{"formula": "missing Si atom close to the Si3N4/Si(001) heterointerface", "case": "2.5 Å on the Si side of interface 2, site bonded to 4 Si atoms", "xc": "TASK", "remark": "one site in one model; shallow levels aren't counted; includes a wider rearrangement of the stack", "equilibrium charge state at EF = E_VBM of Si [e]": 0.00, "q(EF = EC), Si [e]": -1}
{"formula": "near-interfacial nitrogen vacancy in the Si4O5N2/Si(001) system", "case": "z = 1.7 Å into a-Si4O5N2 (z = 0 at interface 1), bonding neighbors: 3 Si", "xc": "HISS", "remark": "one site in one model; shallow levels aren't counted", "equilibrium charge state at EF = E_VBM of Si [e]": 1, "q(EF = EC), Si [e]": -1}
{"formula": "near-interface N dangling bond with two N-Si back bonds in a nitrided-SiO2/Si(110) stack", "case": "depth in Si = 0.2 Å, relative to interface 2", "xc": "TASK", "remark": "one site in one model; shallow levels aren't counted; the defect moves or rebonds away from this site", "equilibrium charge state at EF = E_VBM of Si [e]": 1, "q(EF = EC), Si [e]": 0.00}
{"formula": "Si dangling bond (backed by two Si and one O) with P in place of the Si near the interface of HfO2 on Si(001)", "case": "d = 0.5 Å into Si, interface 1: upper Si(001)/HfO2", "xc": "HSE06 hybrid DFT", "remark": "one site in one model; shallow levels aren't counted", "equilibrium charge state at EF = E_VBM of Si [e]": 0.00, "q(EF = EC), Si [e]": -2}
{"formula": "Si dangling bond (three Si back bonds) near the interface of Al-doped HfO2/SiO2/Si(001)", "case": "bottom interface Si(001)/SiO2, no. 4, 0.7 Å on the Si side", "xc": "TASK", "remark": "one site in one model; shallow levels aren't counted", "equilibrium charge state at EF = E_VBM of Si [e]": 0.00, "q(EF = EC), Si [e]": -1}
{"formula": "an N vacancy near the interface of Si2N2O on Si(001)", "case": "0.4 Å into the Si from interface 2, at a site bonded to 3 Si", "xc": "TASK", "remark": "one site in one model; shallow levels aren't counted", "equilibrium charge state at EF = E_VBM of Si [e]": 1, "q(EF = EC), Si [e]": -1}
{"formula": "O vacancy near the interface of Hf0.5Zr0.5O2 on SiO2 on Si(001)", "case": "0.1 Å into the amorphous SiO2 from interface 3, the second interface of SiO2 with Hf0.5Zr0.5O2, at a site bonded to 2 Hf + 1 Zr", "xc": "TASK", "remark": "one site in one model; shallow levels aren't counted", "equilibrium charge state at EF = E_VBM of Si [e]": 1, "q(EF = EC), Si [e]": 0.00}